Computed values

Within HSE06 (relaxed in HSE06), the O-site N dopant in low-density a-InGaZnO₄ (4.75 g/cc) (remark: a learned potential made the glass; not checked against measurements, and a related check on crystals missed) is found to have a standard deviation over sites of the effective correlation energy U of 0.63 eV.